Computed values

1. Heusler HfInPd2: r2SCAN meta-GGA unscreened free-electron (Drude) plasma energy 4.59 eV, lowest plasmon excitation energy 13.08 eV, plasmonic figure of merit −ε′/ε″ at 633 nm 0.41, solar absorptance αs (opaque) 44 %, visible light transmission (VLT) through a 10 nm film 49 %, average imaginary part of the interband relative permittivity (800–2500 nm) 32
2. scandium magnesium antimonide ScMgSb (P4/nmm): r2SCAN meta-GGA unscreened free-electron (Drude) plasma energy 2.80 eV, minimum unscreened plasma energy over polarizations 1.81 eV, lowest plasmon excitation energy 14.31 eV, solar absorptance αs (opaque) 60 %, visible light transmission (VLT) through a 10 nm film 26 %, hyperbolic spectral bandwidth Δ(ħω) 0.00 eV
3. palladium platinum antimonide PdPt3Sb8 (R-3): r2SCAN meta-GGA unscreened free-electron (Drude) plasma energy 1.65 eV, lowest plasmon excitation energy 16.88 eV, solar absorptance αs (opaque) 44 %, visible light transmission (VLT) through a 10 nm film 12 %, hyperbolic spectral bandwidth Δ(ħω) 0.00 eV, average imaginary part of the interband relative permittivity (800–2500 nm) 20
4. intermetallic V5CrAl2 (I4/mmm): r2SCAN meta-GGA unscreened free-electron (Drude) plasma energy 2.65 eV, minimum unscreened plasma energy over polarizations 1.56 eV, lowest plasmon excitation energy 18.24 eV, solar absorptance αs (opaque) 39 %, visible light transmission (VLT) through a 10 nm film 14 %, hyperbolic spectral bandwidth Δ(ħω) 0.00 eV
5. intermetallic MgHf2Zn2 (P4/mbm): r2SCAN meta-GGA unscreened free-electron (Drude) plasma energy 2.96 eV, minimum unscreened plasma energy over polarizations 2.87 eV, lowest plasmon excitation energy 14.90 eV, plasmonic figure of merit −ε′/ε″ at 633 nm 0.16, solar absorptance αs (opaque) 42 %, visible light transmission (VLT) through a 10 nm film 23 %
6. intermetallic ScPdAuSn (F-43m): r2SCAN meta-GGA unscreened free-electron (Drude) plasma energy 5.07 eV, lowest plasmon excitation energy 12.60 eV, plasmonic figure of merit −ε′/ε″ at 633 nm 0.65, solar absorptance αs (opaque) 40 %, visible light transmission (VLT) through a 10 nm film 38 %, average imaginary part of the interband relative permittivity (800–2500 nm) 31
7. scandium palladium gallium silicide Sc2Pd4GaSi (Amm2): r2SCAN meta-GGA unscreened free-electron (Drude) plasma energy 3.52 eV, minimum unscreened plasma energy over polarizations 2.60 eV, lowest plasmon excitation energy 12.70 eV, plasmonic figure of merit −ε′/ε″ at 633 nm 0.02, solar absorptance αs (opaque) 45 %, visible light transmission (VLT) through a 10 nm film 29 %
8. intermetallic Y3Al (Immm): r2SCAN meta-GGA unscreened free-electron (Drude) plasma energy 3.03 eV, minimum unscreened plasma energy over polarizations 2.62 eV, lowest plasmon excitation energy 12.74 eV, solar absorptance αs (opaque) 44 %, visible light transmission (VLT) through a 10 nm film 24 %, hyperbolic spectral bandwidth Δ(ħω) 0.00 eV
9. intermetallic BaCa2Ir (Cmcm): r2SCAN+rVV10 unscreened free-electron (Drude) plasma energy 2.73 eV, minimum unscreened plasma energy over polarizations 2.53 eV, lowest plasmon excitation energy 8.79 eV, plasmonic figure of merit −ε′/ε″ at 633 nm 0.06, solar absorptance αs (opaque) 50 %, visible light transmission (VLT) through a 10 nm film 34 %
10. AsP2Sc6Se3 (C2/m): r2SCAN meta-GGA unscreened free-electron (Drude) plasma energy 3.75 eV, minimum unscreened plasma energy over polarizations 2.99 eV, lowest plasmon excitation energy 1.48 eV, width of the transparency window above the plasmon 0.00 eV, solar absorptance αs (opaque) 59 %, visible light transmission (VLT) through a 10 nm film 54 %
11. intermetallic CaYZnAl (F-43m): r2SCAN meta-GGA unscreened free-electron (Drude) plasma energy 3.95 eV, lowest plasmon excitation energy 12.31 eV, solar absorptance αs (opaque) 42 %, visible light transmission (VLT) through a 10 nm film 22 %, average imaginary part of the interband relative permittivity (800–2500 nm) 30
12. intermetallic Sc3Ni2Ga3 (P-62m): r2SCAN meta-GGA unscreened free-electron (Drude) plasma energy 4.21 eV, minimum unscreened plasma energy over polarizations 3.06 eV, lowest plasmon excitation energy 14.38 eV, plasmonic figure of merit −ε′/ε″ at 633 nm 0.29, solar absorptance αs (opaque) 38 %, visible light transmission (VLT) through a 10 nm film 27 %